Computed values

Task: estimate the r2SCAN+rVV10 with HSE06 band edges result for Fm-3m Na2S(111) on P63/m Sr3GaN3(0001).
Answer: valence band lineup (Na2S measured from Sr3GaN3) -1.14 eV and conduction band lineup (Na2S measured from Sr3GaN3) 1.03 eV

Task: estimate the r2SCAN+rVV10 with HSE06 band edges result for ε-GaSe(0001) on top of Bi2Se3(0001).
Answer: valence band lineup (GaSe measured from Bi2Se3) 0.462 eV and conduction band lineup (GaSe measured from Bi2Se3) 2.02 eV